Computed values

NbTi4C3N2 in #166, compare: mixture by BEEF-vdW against the same mixture relaxed again => BEEF-vdW energy relative to the mixture of competing phases 10 meV/atom